Computed values

DFT-PBEsol predicts that Nb4Mo3Ru2 (P-3m1) has a volume of 15.8 Å³ per atom. PET-OMat-S (machine-learned potential) predicts that HgZn7S6Se2 (P3m1) (remark: without LO-TO splitting) has a top optical phonon of 321 cm⁻¹.